[HSE06] Fe3Mn2 (space group Fmmm), under 12 GPa pressure (remark: doubtful: the cell isn't fully relaxed): density of electronic states g(E) within roughly 0.2 eV on either side of the Fermi level = 0.498 states/eV per atom, near-EF spin polarization = -61.28 %, largest local spin magnetic moment μ_spin = 3.540 Bohr magnetons
[PET-OMAD-S (machine-learned potential)] IrRuBaAs2 (space group I-4m2): volume per atom = 21.0 Å^3/atom
[PBEsol] Pt3Ti2Ca (space group P4/mmm): density of electronic states g(E) within roughly 0.2 eV on either side of the Fermi level = 0.978 states/eV per atom
[PBEsol] ZnCd2O3 (space group Cc), under 5 GPa pressure: lowest Γ-point phonon frequency excluding acoustic modes (imaginary reported as negative) = 40.02 cm⁻¹
[PBEsol] NiBaGe (space group P4/nmm): heat of formation = -0.50 eV/atom
[mBEEF] GeHfO3 (space group P2_1/m): volume per atom = 13.5 Å^3/atom
[PET-OMAD-S (machine-learned potential)] SnGa3AlSb2Te (space group Cm): GH = 24.11 GPa, VRH Young's modulus = 61.42 GPa, highest Γ-point phonon frequency of the simulation cell = 316.2 cm⁻¹, alloy formation enthalpy from the I-42m parent compounds Ga4SnSb2Te and Al4SnSb2Te = 1.179 meV atom⁻¹, Poisson's ratio from the Hill-averaged bulk and shear moduli = 0.274, longitudinal wave speed cL in a polycrystal = 3.865 km/s
[B3LYP] Lu2CN2O2 (space group P-3m1): theoretical E_gap = 5.54 eV
[r2SCAN] hexagonal WSi2 (space group P6222): lowest Γ-point phonon frequency excluding acoustic modes (imaginary reported as negative) = 161.5 cm⁻¹
[r2SCAN] CdGaSbSe (space group R3m): lowest Γ-point phonon frequency excluding acoustic modes (imaginary reported as negative) = 41.01 cm⁻¹
[HSE12s] Pd3PtMo2 (space group Pmm2): volume per atom = 14.6 Å^3/atom
[WC] wurtzite gallium nitride (space group P6_3mc), shear strain of +1.5% between the [0001] and [1-100] directions: theoretical minimum direct band gap = 1.854 eV [expt.: unstrained GaN (2H, P63mc): band gap 3.39 eV (300 K)]
[r2SCAN] CuCoHfSi2 (space group I-4m2), cell parameters taken from HfRhCuSi2: mean nearest-neighbour (NN) spacing = 2.449 Å, average of the 8 shortest interatomic distances from the Co site = 2.492 Å
[r2SCAN+D3(BJ)] SnHgAg2Se2S2 (space group C2): heat of formation = -0.31 eV/atom
[r2SCAN] B4P2AsSb (space group R3m): volume per atom = 13.7 Å^3/atom
[OFR2] Ca2AgSn (space group P4/mmm): density of electronic states g(E) within roughly 0.2 eV on either side of the Fermi level = 0.429 states/eV per atom